Calculated properties

Q: What does DD-r²SCANH give for AgSc2AsSe2 (I-4m2, tetragonal) (uniaxial ε_[100] = +3%, ε_⊥ = 0)?
A: The computed smallest direct gap is 2.687 eV.

Task: estimate the RS-DDH result for CaMgAsO4F (C2/c) (at 12 GPa).
Answer: computed smallest direct gap 8.486 eV